First-principles data

According to HSE06, Zn4SbPN6 (Cm, monoclinic) has a mean Sb-site bond distance (CN = 4) of 1.974 Å.